formula, system, theory, remark, ⁶⁷Zn NQCC (C_Q) [MHz], ηQ
a-InGaZnO4 model prepared by cooling at 270 K/ps, "Zn atom (bonded to 4 O; 2.67 Å from the defect) at an O vacancy holding one H (charge -1; as H on metal; the missing O was bonded to 1 In, 1 Ga and 2 Zn; nearest metals Ga at 1.9 Å, In at 2.2 Å, Zn at 2.2 Å, Zn at 2.7 Å and Zn at 3.6 Å)", r²SCAN, "such values missed their lab check; a learned potential made the glass; it may ionize in a larger cell; metals trap two of the electrons, and in HSE06 such forms are almost never as stable as charge +1", -32.6, 0.83